Simulation summary

optB88-vdW//r2SCAN+rVV10 gives tricarbonyl(trimethylenemethane)ruthenium adsorbed on a full inhibitor layer of butyl(dimethylamino)dimethylsilane (bound by SiMe2(nBu)(NMe2) + H* → SiC6H15* + C2H7N; 0.7 per nm²) on SiOCH, modeled as methylated amorphous SiO$_{2}$ with 2.8 Si-CH$_{3}$ and 1.4 OH per nm² (1.45 nm² periodic slab model) (remark: not checked against measurements; one patch of a glass that a learned potential made; the slab may have a lower form) an energy of molecular adsorption, with negative values meaning bound of -0.83 eV.
PBEsol (partly with r2SCAN force constants) + T-matrix and Boltzmann transport gives Se at the As position in zinc blende gallium monoarsenide (charge state +1, free-carrier scattering neglected, defect concentration 1 × 10²⁰ cm⁻³) (remark: the same calculation in r2SCAN missed its lab check on dopants that give free carriers; the defect's scattering is probably a little low) a κ$_{L}$ (300 K, defect IFC perturbation only) of 32.8 W/mK.
HSE06 on r2SCAN geometries gives an O atom (bonded to 1 In and 2 Ga; 2.63 Å from the defect) at an O vacancy holding one H (charge +1; as H on metal; the missing O was bonded to 2 In and 2 Ga; nearest metals Ga at 1.9 Å, In at 2.2 Å, Ga at 2.6 Å, In at 2.8 Å and In at 3.5 Å) in a-InGaZnO$_{4}$ obtained at a quenching rate of 270 K ps⁻¹ (remark: such values missed their lab check; a learned potential made the glass) a ¹⁷O QCC (C_Q) of 4.94 MHz.
rev-vdW-DF2 gives Rh(111) with subsurface interstitial N (N coverage 10.6 atoms/nm² (6 per cell), most weakly bound atom at its most stable subsurface site within 2.15 Å of the surface, the rest staying adsorbed) (remark: this method missed its lab check on pure metals; reference state: metastable, as a structure with two adatoms bonded lies lower) an energy relative to the N adatom of -0.07 eV.
optB88-vdW//r2SCAN+rVV10 gives the reaction HfCp(NMe2)3 → Hf(C5H5)(NMe2)2* + NMe2* (HfCp(NMe2)3 = (cyclopentadienyl)tris(dimethylamido)hafnium) on amorphous HfO$_{2}$ with 6.7×10¹⁴ OH/cm² (1.19 nm² periodic slab model) (remark: not checked against measurements; one patch of a glass that a learned potential made; the path is probably at a poor site) a reaction energy from the separated reactants to the adsorbed products, with the surface annealed of -1.43 eV.
a mean-field microkinetic model on r2SCAN+rVV10//rev-vdW-DF2 (worse than guessing on published processes) predicts that PtSi deposition on the Si-terminated (011) face of PtSi (indexed with b < a < c) by thermal ALD with successive exposures to Pt(CH$_{2}$CHCH$_{2}$)$_{2}$, SiHCl$_{3}$ and H$_{2}$ (doses: 10 Pa for 2 s then 100 Pa for 10 s then 100 Pa for 10 s, with 5 s purges) (remark: this model missed its lab check; growth from the precursor alone may be false; the model has no sink for the precursor's carbon, so any that stays limits growth; saturation is unsure, as dense layers rebuild the surface; self-limited growth, off the film's composition, with solid C favoured) has a net Pt growth per cycle at 300 °C of 1.2 atoms/nm², a net Si growth per cycle at 300 °C of 0.00 atoms/nm², a net Pt growth per cycle at 400 °C of 2.5 atoms/nm² and a net Si growth per cycle at 400 °C of 0.011 atoms/nm².
r2SCAN+rVV10 gives NH3 adsorbed on bare monoclinic ZrO2(-111) (coverage 0.75 per nm², intact) a deformation energy of the surface of 0.18 eV, a molecular deformation energy on adsorption of 0.01 eV, an interaction energy between the distorted adsorbate and distorted surface of -1.51 eV, a nonlocal dispersion contribution to the adsorption energy of -0.15 eV, a zero-point energy change upon adsorption (ΔZPE) of 0.12 eV and a largest harmonic wavenumber of the adsorbed species of 3582 cm⁻¹.
PBEsol ΔSCF on r2SCAN+rVV10 geometries predicts that a surface Al atom (bonded to 5 O, and to O of the adsorbate; 2.0 Å below the adsorbate-free surface's top heavy atom) beside intact adsorbed MeOH on a-Al$_{2}$O$_{3}$ with OH coverage of 7.2 nm⁻² (θ = 0.90 nm⁻²) (remark: one small patch, and a learned potential made the glass; the surface is metastable, as it has a lower form) has an Al 2p3/2 binding energy shift relative to the substrate peak of 0.72 eV.
DLPNO-CCSD(T)/CBS//B3LYP-D4 plus ωB97M-V/SMD solvation predicts that the aqueous cleavage of the Si-N bond of Si(OH)F2-NHSiH3 (a cluster model of silicon nitride) by HF (3 further explicit waters, etchant at 1 mol/L, associative path) (remark: this method missed its lab check) has a free energy of the pre-reaction complex with respect to the isolated reactants at 25 °C of 24.9 kJ mol⁻¹, a first transition-state Gibbs energy referenced to infinitely separated reactants (silicon–fluorine bond formation and 2 hydrogen transfers, 25 °C) of 44.8 kJ mol⁻¹, a Gibbs free energy at 25 °C of adduct intermediate Int1 referenced to the infinitely separated reactants of 14.5 kJ mol⁻¹, a relative free energy of the second transition structure (H transfer) at 25 °C, with the sum of the isolated reactants set to zero of 21.9 kJ mol⁻¹, a G$_{rel}$ of intermediate 2 (adduct, 25 °C, reference: reactants at infinite separation) of -17.6 kJ mol⁻¹ and a relative free energy of the product complex (PC) at 25 °C, with the sum of the isolated reactants set to zero of -42.8 kJ mol⁻¹.
r2SCAN+rVV10//rev-vdW-DF2 predicts that the elementary step CH2CNCH* + * → CH2CNC* + H* on RuAl(100) with Al termination (remark: not checked against measurements) has a surface reaction energy ΔE, each adsorbate in its own cell of 0.97 eV.
r2SCAN with semicore states predicts that a Zn atom (bonded to 4 O at 1.95 to 2.08 Å) in amorphous In-Ga-Zn-O (In:Ga:Zn = 2:1:1) (quenched sample no. 6, free of defects) (remark: such values missed their lab check; a learned potential made the glass) has a ⁶⁷Zn quadrupolar coupling constant C_Q of 51.1 MHz.
r2SCAN gives Si dangling bond with two Si and one O back bonds near the Si(001)/SiO$_{2}$ interface (1.3 Å into Si from interface 1, E$_{F}$ = E$_{VBM}$(Si), H$_{2}$ molecule reference) (remark: one site in one model; not checked against measurements) a defect formation energy from the H-passivated site, charge state +1 of 1.31 eV, a defect formation energy from the H-passivated site, charge state 0 of 1.32 eV and a defect formation energy from the H-passivated site, charge state -1 of 2.28 eV.
HSE06 gives Li on Al's site in wurtzite AlN (space group P63mc) (in its lowest form at each charge) (remark: not checked against measurements) a ΔE$_{form}$ at ε$_{vol}$ = -1.5% (hydrostatic), q = -1, E$_{F}$ at VBM of 67 meV, a ΔE$_{form}$ at ε$_{vol}$ = +1.5% (hydrostatic), q = -1, E$_{F}$ at VBM of -76 meV, a strain-induced shift in formation energy under -2% in-plane biaxial strain on (001), q = -1, E$_{F}$ = E$_{VBM}$ of 416 meV, a strain-induced shift in formation energy under +2% in-plane biaxial strain on (001), q = -1, E$_{F}$ = E$_{VBM}$ of -472 meV, a change in defect formation energy at -1% strain under uniaxial stress along [100] for charge state -1, most favorable orientation, Fermi level at the VBM of 81 meV and a change in defect formation energy at +1% strain under uniaxial stress along [100] for charge state -1, most favorable orientation, Fermi level at the VBM of -85 meV.
r2SCAN gives an O atom (bonded to 3 In and 1 Zn; 3.86 Å from the defect) at interstitial H (charge -1; as a hydroxyl; nearest metals Zn at 2.5 Å, Zn at 2.5 Å, Zn at 2.6 Å, In at 2.6 Å and In at 2.6 Å) in amorphous indium-zinc oxide (1:1 In:Zn) (remark: not checked against measurements; a learned potential made the glass; metals trap two of the electrons, and in HSE06 such forms are almost never as stable as charge +1; without the cell's charged background, about 0.2 eV higher per unit of positive charge; with the core hole its sign may differ) an initial-state oxygen 1s core-electron binding energy minus its mean value in the film without defects of -0.51 eV and an initial-state ΔBE(O 1s) vs. the same atom without the defect of 0.10 eV.
CCSD(T)//ωB97X-D3(BJ) predicts that gaseous BH3(OH2) (name: aquatrihydridoboron) (remark: not checked against measurements) has a VIE of 11.27 eV and an adiabatic ionization potential of 9.58 eV.
r2SCAN gives an In atom (bonded to 5 O; 2.04 Å from the defect) at an O vacancy (charge +2; the missing O was bonded to 2 In and 2 Zn; nearest metals In at 2.0 Å, Zn at 2.4 Å, In at 2.7 Å, Zn at 2.8 Å and In at 3.4 Å) in amorphous In-Ga-Zn-O (In:Ga:Zn = 4:1:1) (remark: not checked against measurements; a learned potential made the glass; includes a lasting rearrangement of the glass; without the cell's charged background, about 0.2 eV higher per unit of positive charge; with the core hole its sign may differ) an initial-state indium 1s core-electron binding energy minus its mean value in the film without defects of 1.05 eV and an initial-state ΔBE(In 1s) vs. the same atom without the defect of 0.67 eV.
scalar-relativistic PBE0 predicts that a pair of neutral As and La atoms in vacuum (lowest-lying state found, central collision (b = 0), energy in the centre-of-mass frame) (remark: not checked against measurements) has an apsis of the collision at 1 eV of 1.942 angstrom, an apsis of the collision at 3 eV of 1.870 angstrom, an apsis of the collision at 10 eV of 1.709 angstrom, an apsis of the collision at 30 eV of 1.488 angstrom, an apsis of the collision at 100 eV of 1.192 angstrom and an apsis of the collision at 300 eV of 0.921 angstrom.
rev-vdW-DF2//r2SCAN+rVV10 gives an inhibitor layer of trimethoxy(propyl)silane (bound by Si(nPr)(OMe)3 + H* → SiC5H13O2* + CH4O) on OH-covered Cu$_{2}$O(100) (5.6 bridging OH per nm²), a model for native Cu oxide (1.43 nm² periodic slab model) (remark: r2SCAN+rVV10 missed its lab check on layers' densities and losses; this layer may not form) an areal density at saturation (limit: no sites left, or further molecules bound more than 0.5 eV less strongly than the first) of 2.1 molecules per nm².
rev-vdW-DF2 predicts that the reaction B2* → 2 B* on Si-terminated C54-TiSi2(111) (remark: the saddle has no imaginary mode on a rigid slab; the surface itself rearranges; the barrier may be too low, as DFT didn't follow the whole path) has a d$_{TS}$(B–B) of the breaking bond of 2.61 angstrom, a Q$_{ads}$^TS (Bader, net) of -3.17 e and an E$_{ZPE}$(TS) − E$_{ZPE}$(IS) of -0.04 eV.
scalar-relativistic r2SCAN gives an isolated pair of neutral Xe and Hf atoms (lowest electronic state found, head-on collision, by centre-of-mass energy) (remark: not checked against measurements; lacks spin-orbit coupling, which matters here) an apsis of the collision at 1 eV of 2.586 angstrom, an apsis of the collision at 3 eV of 2.272 angstrom, an apsis of the collision at 10 eV of 1.931 angstrom, an apsis of the collision at 30 eV of 1.620 angstrom and an apsis of the collision at 100 eV of 1.287 angstrom.
r2SCAN predicts that GaN (space group P6_3mc) doped with 6.1×10²⁰ cm⁻³ of Ge replacing 1.39% of the Ga atoms (neutral dopants arranged periodically, fixed undoped r2SCAN cell, without spin-orbit interaction) (remark: not checked against measurements) has an E$_{F}$ relative to the CB edge (undoped host, rigid bands, equal number of added electrons) of 0.968 eV and a rigid-band density of states at the Fermi level of the undoped host at the same electron concentration of 1.3e+21 per eV per cm³.
PBEsol predicts that Ca on Si's site in 3C-SiC (space group F-43m) (charge -1, 1 unpaired electron) (remark: from a small supercell, whose images affect the defect strongly; sensitive to a small gap between the defect's levels) has an on-site IFC of Ca (softest axis) of 13.5 eV/Å², an on-site force constant of Ca along the intermediate principal axis of 13.9 eV/Å² and a largest eigenvalue of the on-site force-constant matrix of Ca of 16.4 eV/Å².
RPBE gives the Al$_{3}$Zr(100) surface Al vacancy (L12, Al/Zr-terminated) (bulk-truncated surface, most stable termination) (remark: the same calculation in r2SCAN missed its lab check on pure metals' adatoms) a migration energy barrier of 2.39 eV and a diffusion activation energy Q = E$_{f}$ + E$_{m}$, stoichiometric crystal at 300 °C of 3.89 eV.
scalar-relativistic r2SCAN gives a pair of neutral P and Sb atoms in vacuum (lowest-lying state found, central collision (b = 0), energy in the centre-of-mass frame) (remark: not checked against measurements) an apsis of the collision at 1 eV of 1.761 angstrom, an apsis of the collision at 3 eV of 1.698 angstrom, an apsis of the collision at 10 eV of 1.558 angstrom, an apsis of the collision at 30 eV of 1.348 angstrom, an apsis of the collision at 100 eV of 1.055 angstrom and an apsis of the collision at 300 eV of 0.806 angstrom.
HSE06 predicts that Mn at the Y position in C-type yttrium sesquioxide (minimum-energy configuration at every charge state) (remark: not checked against measurements) has a charge-state +1 relaxation volume, Fermi level pinned to the valence band edge of -17.9 Å³ and a relaxation volume for q = +1, E$_{F}$ at the CBM of -13.3 Å³.
HSE06 on r2SCAN+rVV10 geometries gives a 5-layer stack of WS2 in AbA CaC BcB CaC AbA stacking (atomic planes listed from the bottom, A/B/C for anions and a/b/c for cations) (remark: not checked against measurements) a vacuum-aligned VBM at Γ (upper-side vacuum) of -5.581 eV, a layer-resolved VBM weight (layer 1, numbered bottom to top) of 8 %, a layer-resolved VBM weight (layer 2, numbered bottom to top) of 26 %, a layer-resolved VBM weight (layer 3, numbered bottom to top) of 32 %, a layer-resolved VBM weight (layer 4, numbered bottom to top) of 26 % and a layer-resolved VBM weight (layer 5, numbered bottom to top) of 8 %.
r2SCAN predicts that the columbium carbide (111) surface (space group Fm-3m) (Nb atom 2.33 Å beneath the outermost atom on one side of a stepped slab, thickness 15.5 Å, in-plane cell 6.34 Å × 6.34 Å, cell angle 60°) has a Bader charge of 1.61 e and a shortest Nb-C interatomic distance of 2.162 angstrom.
PBEsol ΔSCF on r2SCAN+rVV10 geometries predicts that a C atom (in C12H13Ru; bonded to H and 2 C, and to 2 Ru of the surface; one of 2 alike) of reacted (benzene)(1,3-cyclohexadiene)ruthenium (split into C12H13Ru (on Ru) and H (on Ru)) on uncovered (0001) face of ruthenium (θ = 0.99 nm⁻²) (remark: not checked against measurements; other products may be lower) has a core-level C 1s binding-energy shift (relative to C bonded to H, 2 C and Ru in gaseous Ru(C6H6)(chd), 1.41, 1.42 and 2.24 Å from its heavy neighbours, after adding the adsorbate-free surface's work function) of -0.37 eV.
HSE06 predicts that wurtzite AlN with Mg on 12.5% of the cation sites and Mo on 4.17% of the cation sites (stress-free, one quasi-random Al40Mg6Mo2N48 cell) (remark: the same calculation in r2SCAN+rVV10 missed its lab check) has an optical dielectric constant normal to the c-axis of 4.46 and an electronic dielectric constant along [0001] of 4.78.
r2SCAN predicts that crystalline InGaZnO$_{4}$ (R3m) at a substitutional Si doping level of 1.4×10²¹/cm³ (In-site fraction 11.1%) (crystal with separate Ga and Zn layers, neutral dopants in a periodic supercell, undoped r2SCAN lattice parameters, without SOC) (remark: not checked against measurements) has an Ω$_{cell}$ × rms electron–dopant matrix element M$_{kk}$′ for k and k′ 0.73 Å⁻¹ apart at 1.51 eV from the band edge of 44 eV Å³.
r2SCAN+rVV10 on rescaled rev-vdW-DF2 geometries predicts that Ge in place of one Si atom 0.6 Å below the Co/Si-terminated CoSi(100) surface (remark: the same calculation in rev-vdW-DF2 missed its lab check on pure metals; the slab may have a lower magnetic state; the clean slab may be magnetic) has a Ge_Si defect formation energy with chemical potentials from solid Ge and solid Si of 0.60 eV.
r2SCAN ΔSCF on r2SCAN+rVV10 geometries predicts that a C atom (bonded to H and 2 C, and to N of the surface) of intact adsorbed pyridine on bare β-Si3N4(0001) (coverage 0.67 per nm²) (remark: its lab check passed, but had no case like this; the surface is metastable, as it has a lower form) has a C 1s core-electron binding energy (CEBE) from the adsorbate-free substrate's vacuum level on a scale anchored to one measured line of 291.54 eV.